1. elementary step (CH3)2NNH2* → N(CH3)2* + NH2* on the Ru(0001) surface precovered by para-cymene (0.6 per nm²), 1.59 nm² cell, cymene: p-cymene: r2SCAN+rVV10//rev-vdW-DF2 (remark: the same calculation in rev-vdW-DF2 missed its lab check on clean surfaces' barriers; any barrier to entering the layer is left out) energy of the activated complex relative to the reactant in the gas phase -1.30 eV
2. surface reaction CH3CH(CH3)OH_ads → CH3CH(CH2)OH_ads + H_ads on Mo(110) with 1.7 × 10¹⁴ cm⁻² of preadsorbed C6H6, 1.75 nm² cell: optB88-vdW//rev-vdW-DF2 (remark: the same calculation in rev-vdW-DF2 missed its lab check on clean surfaces' barriers; any barrier to entering the layer is left out) energy of the activated complex relative to the reactant in the gas phase 0.09 eV
3. reaction N2H4* → NH2NH* + H* on Ir(111) precovered with 1.9 hfac per nm², 1.61 nm² cell, hfac: hexafluoroacetylacetonate: rev-vdW-DF2 (remark: this method missed its lab check on clean surfaces' barriers; the barrier may be too high, as the path starts above the reactants' lowest state; any barrier to entering the layer is left out) energy of the activated complex relative to the reactant in the gas phase -1.20 eV
4. reaction Rh(cod)(Cp)* → Rh(cyclo[CH2CH2CHCHCH2CHCHCH])(Cp)* + H* on Rh(111) precovered with 7.6 CO per nm², 1.57 nm² cell, cod: 1,5-cyclooctadiene: rev-vdW-DF2 (remark: this method missed its lab check on clean surfaces' barriers; the barrier may be too high, as the path starts above the reactants' lowest state; any barrier to entering the layer is left out) energy of the activated complex relative to the reactant in the gas phase -1.38 eV